Simulation summary

r²SCAN gives ordered Sr₂MnGe₁.₇₅Si₀.₂₅OS₆ [Cm] a ρ_calc of 3.37 g cm⁻³, a formation energy with respect to competing phases of 17 meV atom⁻¹ and a cohesive energy per atom of 4.45 eV/atom. r2SCAN+rVV10 gives Cd3BeSe4 [I-42m] a heat of formation of -0.76 eV/atom. r2SCAN+rVV10 predicts that Ti2Re [P-3m1] has a B_0 of 195 GPa. r²SCAN predicts that the (100) surface of Fe₅Co [Cmmm] has a specific surface energy of 2.60 J m-2. GW (G0W0@r2SCAN) predicts that YIn3S6 [P21/m] (start: r²SCAN) has a calculated bandgap energy of 2.18 eV. HSE06 predicts that BaPbTi2O6 [Amm2] has a calculated bandgap energy of 3.16 eV. r2SCAN+U+rVV10 predicts that Cu₈V₇WO₃₂ [P1] has a calculated bandgap energy of 0.35 eV. r²SCAN gives the (001) surface of La₂O [P4/mmm] a r²SCAN adsorption energy E_ads of molecularly adsorbed NH₃ of -0.68 eV. r2SCAN+rVV10 gives PbY₂Te₄ [P2/m] a lowest antisite pair formation energy of 0.16 eV. r²SCAN predicts that calcite-type scandium borate [R3̄c] has an electronic part of the relative permittivity at the r²SCAN level of 3.63. HSE06 gives Nd₂Sn₂O₇ (neodymium stannate) [P2₁/c] (remark: 4f levels left out) a calculated bandgap energy of 3.92 eV. Experimentally, Nd2Sn2O7 (pyrochlore, Fd-3m) has a band gap of 3.5 eV. HSE06 predicts that K2AsP2 [Fmmm] has a calculated bandgap energy of 1.12 eV. r2SCAN+U gives BaMo(PO₄)₂ [P1̄] a heat of formation of -2.70 eV/atom. HSE06 predicts that AgZn₂GaS₄ [I4̄2m] has a calculated bandgap energy of 2.72 eV. r2SCAN+rVV10 predicts that Gd₆Zn₂₃ [Fm3̄m] has a heat of formation of -0.34 eV/atom. B3LYP predicts that Zn₁₆O₁₅N [Cm] has a heat of formation of -1.50 eV/atom. r²SCAN gives rutile SnO2 [P42/mnm] (gap: G0W0, wavelength: 589, thickness: 500) a calculated Kane parameter E_p for the transition across the lowest direct bandgap of 0.00 eV. r2SCANh predicts that MgSnP2 [I-42d] has an atomic volume of 24.9 Å^3/atom. r²SCAN gives perovskite CaZrS3 [Pnma] an atomic volume of 22.2 Å^3/atom. r²SCAN predicts that Sc5SiS4 [I4/m] has an atomic volume of 18.3 Å^3/atom. r2SCANh predicts that Ba₈Zn₁₅GeO₂₄ [Fmm2] has a magnetization M of 0.00 Bohr magnetons per atom. rev-vdW-DF2 predicts that chalcopyrite cadmium silicon arsenide [I4̄2d] has a heat of formation of -0.11 eV/atom. In the lab, it shows a formation enthalpy of -74.5 kJ/mol. r²SCAN predicts that LaMg₂Si₂ [P4/mmm] has a mean E_vac for a set of vacancies of 1.49 eV. r²SCAN gives the (112) surface of Nb7RhGa24 [P4/mmm] a specific surface energy of 1.25 J m-2.